CrYBr (P-3m1) was studied in r2SCAN+rVV10, where its largest atomic moment equals 2.79 μB, its magnetisation equals 0.00 T, its size of the spin polarisation at Fermi level equals 0.0 % and its lead of parallel spins over the best other order equals -419 meV per magnetic atom.

Fe2V4O13 (P-4) was studied in r2SCAN+U, where its largest atomic moment equals 3.66 μB, its magnetisation equals 0.00 T and its lead of parallel spins over the best other order equals -188.8 meV per magnetic atom.

Within r2SCAN+U, NiMgCl4 (R-3m) (remark: the magnetic order is undecided) is found to have a largest atomic moment of 1.68 μB, a magnetisation of 0.18 T and a lead of parallel spins over the best other order of 0.0 meV per magnetic atom.

LiFe2F6 (P42/mnm) was studied in DFT-PBE, where its largest atomic moment equals 3.65 μB, its magnetisation equals 0.00 T and its lead of parallel spins over the best other order equals -73 meV per magnetic atom.

MnPbO3 (Fd-3m) was studied in r2SCAN+U, where its largest atomic moment equals 2.62 μB, its magnetisation equals 0.52 T, its size of the spin polarisation at Fermi level equals 87 % and its lead of parallel spins over the best other order equals 28 meV per magnetic atom.

Ni3Zn2TeO8 (R-3m) was studied in r2SCAN+U, where its largest atomic moment equals 1.67 μB, its magnetisation equals 0.00 T and its lead of parallel spins over the best other order equals -4 meV per magnetic atom.

Within r2SCAN+U, Mn4NiF10 (P42/mnm) is found to have a largest atomic moment of 4.26 μB, a magnetisation of 0.00 T and a lead of parallel spins over the best other order of -22 meV per magnetic atom.

Within PBE+U, Mn2LiF6 (Pc) is found to have a largest atomic moment of 4.15 μB, a magnetisation of 0.94 T and a lead of parallel spins over the best other order of 3 meV per magnetic atom.